DFT results

PBE0 gives trigonal Ag3FrS2 [No. 164] an absorption edge at α = 10 μm⁻¹ of 4.025 eV, a 589 nm reflectivity of 12.85 %, a refractive index at a wavelength of 589 nm of 2.117, a 589 nm extinction coefficient of 0.000, a refractive index at a wavelength of 193 nm of 1.909 and a 193 nm extinction coefficient of 1.942.
r2SCANh predicts that Na3PS4 [Pmn21] has an absorption edge at α = 10 μm⁻¹ of 5.057 eV, a 589 nm reflectivity of 9.771 %, a refractive index at a wavelength of 589 nm of 1.909, a 589 nm extinction coefficient of 0.000, a refractive index at a wavelength of 193 nm of 2.210 and a 193 nm extinction coefficient of 0.918.
DFT-LDA gives beta-molybdenum disilicide [No. 180] an absorption edge at α = 10 μm⁻¹ of 1.175 eV, a 589 nm reflectivity of 54.22 %, a refractive index at a wavelength of 589 nm of 4.948, a 589 nm extinction coefficient of 2.802, a refractive index at a wavelength of 193 nm of 2.137 and a 193 nm extinction coefficient of 3.718. In experiments on MoSi2 (C11b, I4/mmm), the refractive index is 5.212 (single crystal, at 1239.8 nm, along c, ellipsometry).
MGGAC predicts that LiGaS2 [I-42d] has an absorption edge at α = 10 μm⁻¹ of 4.901 eV, a 589 nm reflectivity of 13.55 %, a refractive index at a wavelength of 589 nm of 2.165, a 589 nm extinction coefficient of 0.000, a refractive index at a wavelength of 193 nm of 2.888 and a 193 nm extinction coefficient of 1.255.
HSE06 hybrid DFT predicts that monoclinic KCsAs2F8 [No. 5] has an absorption edge at α = 10 μm⁻¹ of 6.513 eV, a 589 nm reflectivity of 3.983 %, a refractive index at a wavelength of 589 nm of 1.499, a 589 nm extinction coefficient of 0.000, a refractive index at a wavelength of 193 nm of 1.846 and a 193 nm extinction coefficient of 0.093.
EV93 gives iodine replacing chlorine (site 1 of 2) in tetragonal NiCs2BrCl5 [No. 107] (5% I) an absorption edge at α = 10 μm⁻¹ of 1.223 eV, a 589 nm extinction coefficient of 0.522, a refractive index at a wavelength of 193 nm of 1.802 and a 193 nm extinction coefficient of 0.002.
DD-RSH-CAM predicts that orthorhombic SnGa4Mg2GeN8 [No. 38] has an absorption edge at α = 10 μm⁻¹ of 4.046 eV, a 589 nm reflectivity of 15.53 %, a refractive index at a wavelength of 589 nm of 2.301, a 589 nm extinction coefficient of 0.000, a refractive index at a wavelength of 193 nm of 2.700 and a 193 nm extinction coefficient of 0.611.
GGA-PBEsol predicts that tetragonal CuRb5O2Te [No. 123] has an absorption edge at α = 10 μm⁻¹ of 2.697 eV, a 589 nm reflectivity of 14.78 %, a refractive index at a wavelength of 589 nm of 2.249, a 589 nm extinction coefficient of 0.023, a refractive index at a wavelength of 193 nm of 0.968 and a 193 nm extinction coefficient of 1.046.
SCAN0 predicts that Mg2TeSO8 [P-4m2] has an absorption edge at α = 10 μm⁻¹ of 7.476 eV, a 589 nm reflectivity of 2.338 %, a refractive index at a wavelength of 589 nm of 1.361, a 589 nm extinction coefficient of 0.000, a refractive index at a wavelength of 193 nm of 1.531 and a 193 nm extinction coefficient of 0.009.
HSE06 hybrid DFT predicts that monoclinic RhIrP4 [No. 7] has an absorption edge at α = 10 μm⁻¹ of 2.136 eV, a 589 nm reflectivity of 40.06 %, a refractive index at a wavelength of 589 nm of 4.403, a 589 nm extinction coefficient of 0.437, a refractive index at a wavelength of 193 nm of 2.269 and a 193 nm extinction coefficient of 2.579.
HSE06 hybrid DFT predicts that Mg4ZnSTe4 [P1] has an absorption edge at α = 10 μm⁻¹ of 3.994 eV, a 589 nm reflectivity of 17.04 %, a refractive index at a wavelength of 589 nm of 2.406, a 589 nm extinction coefficient of 0.000, a refractive index at a wavelength of 193 nm of 2.164 and a 193 nm extinction coefficient of 1.894.
LAK predicts that cubic B4As3P [No. 215] has an absorption edge at α = 10 μm⁻¹ of 3.741 eV, a 589 nm reflectivity of 26.20 %, a refractive index at a wavelength of 589 nm of 3.097, a 589 nm extinction coefficient of 0.009, a refractive index at a wavelength of 193 nm of 3.469 and a 193 nm extinction coefficient of 3.994.